Within HSE06 on r²SCAN geometries, an amorphous oxide with a metal composition of In:Ga:Zn = 1:3:2 (pristine) (remark: such values missed their lab check; a learned potential made the glass) is found to have a ¹⁷O ⟨abs(C_Q)⟩ (mean over 8 quenched cells) of 4.35 MHz, a lower end of the range of mean ¹⁷O C_Q magnitudes across 8 quenched samples of 4.05 MHz, a ¹⁷O ⟨abs(C_Q)⟩ (max over 8 quenched cells) of 4.60 MHz, a 1σ dispersion of the mean absolute C_Q(¹⁷O) over 8 quenched samples of 0.16 MHz, a mean magnitude of the ⁶⁷Zn nuclear quadrupole coupling constant C_Q, averaged over 8 quenched samples of 22.3 MHz and a mean size of the quadrupole coupling C_Q of ⁶⁷Zn, lowest of 8 quenched samples of 20.6 MHz.
Within r²SCAN, the 96 O atoms in amorphous In-Zn mixed oxide with a molar In-to-Zn ratio of 2:1 (pristine structure from quench run 3) (remark: such values missed their lab check; a learned potential made the glass) is found to have an absolute oxygen-17 quadrupolar coupling C_Q averaged over all oxygen atoms of 2.62 MHz, an average magnitude of C_Q(¹⁷O) for the 23 O atoms bonded to 3 metals of 3.88 MHz and an average magnitude of C_Q(¹⁷O) for the 72 O atoms bonded to 4 metals of 2.23 MHz.